DFT results

At the optB86b-vdW level, Ba2AuO2F (#166) shows an E_form of -2.49 eV atom⁻¹.
According to optB88-vdW, Zn2PtAg (Pmmm) has an E_form of -0.29 eV atom⁻¹.